First-principles data

ωB97M-V//r2SCAN+rVV10 gives the reaction [C7H17NO2Si]H* + Ru(EtCp)2 → [C7H17NO2Si]Ru(EtCp)* + EtCpH (Ru(EtCp)2 = bis(ethylcyclopentadienyl)ruthenium) at a full inhibitor layer of (3-aminopropyl)triethoxysilane (bound by APTES + H* → SiC7H18NO2* + C2H6O; 1.4 per nm²) on amorphous SiO2 with 4.1 OH per nm² (1.45 nm² cell) (remark: not checked against measurements; one patch of a glass that a learned potential made; the separated products may be too high; the slab has a lower form) a reaction energy (from the separated reactants to the separated products) of 2.68 eV.
PBEsol ΔSCF on HSE06 geometries gives a Ga atom (bonded to 1 H at 1.83 Å and 4 N at 1.99 to 2.02 Å; bonded to the added H; 1.6 Å into the Al0.25Ga0.75N from the interface at the Ga face (0001) of GaN) at interstitial H (charge -1; 2.3 Å into the Al0.25Ga0.75N from the interface at the Ga face (0001) of GaN) in a stack of fully strained Al$_{0.25}$Ga$_{0.75}$N epilayer on GaN(0001) (remark: atoms' shifts narrowly missed their lab check; one small model of the interface; the alloy is an ordered stand-in; includes this model's interface dipole) a core-level Ga 2p binding-energy shift (relative to the mean line inside the GaN without the defect) of -0.58 eV, an initial-state part of the Ga 2p shift (relative to the mean line inside the GaN without the defect) of -0.61 eV and a final-state (screening) part of the Ga 2p shift (relative to the mean line inside the GaN without the defect) of 0.03 eV.